Simulation summary

Crystal	Symmetry	Functional	Result
CaNbO₃	R3̄c	r2SCAN	formation energy -3.04 eV/atom
Ti₃NbPd₂	P4/mmm	r2SCAN	absorption of a small sphere in water (400 to 700 nm) 16 μm²/μm³; absorption of a small sphere in water (700 to 1350 nm) 3.9 μm²/μm³
Li₂FeF₅	C2/c	HSE06	calculated band gap 4.96 eV
Zr₄Ni	P1̄	r2SCAN	states at the Fermi level 1.01 per eV per atom